Calculated properties

According to PBEsol on HSE06 geometries, a pair made of germanium incorporated on the silicon sublattice and a nitrogen vacancy (Ge_Si–V_N) in β-Si3N4 in P6_3/m (charge 0, spin 1/2, on the N site with 3 Si at a mean 1.73 Å, about Cs symmetry, nucleus: N with 3 Si at 1.73 to 1.75 Å, 3.69 Å from the atom with the most spin, mean of 2 alike) has an isotropic ¹⁴N hyperfine coupling a of 8.26 MHz, an axial ¹⁴N hyperfine coupling b (A∥ = a + 2b) of 0.85 MHz, a quadrupole coupling eQVzz/h of ¹⁴N of -2.19 MHz and a net spin on the atom (in its Voronoi cell) of 0.017 electrons.